O1-NiO₂, nickel-site copper (Cu_Ni), 1 in 9; rVV10; net spin magnetisation per cell 0.999 μ_B; maximum local spin moment 0.420 μ_B